formula & symmetry & case & functional & remark & silver-107 anisotropic hyperfine interaction parameter b (with A∥ = a + 2b) [MHz] \\
\hline
rutile GeO$_{2}$ & P4$_{2}$/mnm & silver-on-germanium substitution, charge 0, spin 1/2, about D2h symmetry, nucleus: Ag with 6 O at 1.96 to 2.05 Å, part of the defect and with the most spin & DD-PBE0 on HSE06 geometries & transition-metal guests' couplings missed their lab check; the orbital term is left out, and may be large & -29.4 \\
zinc-blende Si$_{0.5}$Ge$_{0.5}$ & F$\bar{4}$3m & silver-on-silicon substitution, an ordered alloy, charge -1, spin 1, about C3v symmetry, nucleus: Ag with 4 Ge at 2.44 to 2.51 Å, part of the defect and with the most spin & PBEsol on HSE06 geometries & transition-metal guests' couplings missed their lab check; the ground state is unsure; the orbital term is left out, and may be large & 5.86 \\
MgO & Fm-3m & Ag on Mg's site, charge +1, spin 1, about Oh symmetry, nucleus: Ag with 6 O at 2.15 Å, part of the defect and with the most spin & HSE06 & transition-metal guests' couplings missed their lab check; the orbital term is left out, and may be large & 0.00 \\